First-principles data

Calculations on a neutral La vacancy in La2FeAlO6 (space group I4/m) (40-atom cell) with r2SCAN (remark: not the ground state; doubtful) yield a calculated width of the largest electronic gap close to EF of 0.502 eV.